L12 PdCu3, Re_Pd, 1 of 8 replaced
functional: LDA
remark: doubtful: it includes the strain energy of another functional's geometry
energy of substitution: 2.53 eV

tetragonal BaCu2S2, Sr_Ba, 1 of 5 replaced
functional: r²SCAN
lattice parameter along the a axis: 3.867 Å
c lattice constant: 12.62 Å
average distance from the impurity site to the 8 nearest atoms: 3.221 Å
change in cell volume per atom: -1.205 %

Na2CrF4 (sodium chromium fluoride) (P2_1/c, monoclinic), (010) surface, 4.7-Å-thick slab
functional: r²SCAN
magnetization M: 0.57 μB per atom

Ca-Fe-Sn compound CaFeSn3 (I4mm, tetragonal), (100) surface, 9.4-Å-thick slab
functional: HSE
density of states within about 0.2 eV of the Fermi energy: 0.420 states/eV per atom
degree of spin polarisation around EF: -10.80 %

Ca2La2InSnGe4 (P2/m, monoclinic)
functional: BEEF-vdW
atomic volume: 26.2 Å³ per atom

VMo2 (Cmcm), neutral V vacancy, 36-atom cell
functional: r2SCAN+SOC
density of states within about 0.4 eV of the Fermi energy: 0.659 states/eV per atom

Sb2CrS6 (C2/m)
functional: r2SCAN+rVV10
ΔEf: -0.50 eV atom⁻¹

Al3Ga3P5As (P1, triclinic)
functional: r²SCAN
directionally averaged hole effective mass (harmonic mean): 0.283 mₑ
polycrystalline shear modulus in the Voigt-Reuss-Hill approximation: 52.94 GPa
isotropic Young's modulus in the Voigt–Reuss–Hill (VRH) scheme: 131.9 GPa
energy relative to the composition-weighted average of Ga6P5As and Al6P5As in their C2 forms: 3.734 meV/atom
VRH Poisson's ratio: 0.246
empirically predicted hardness HV: 7.994 GPa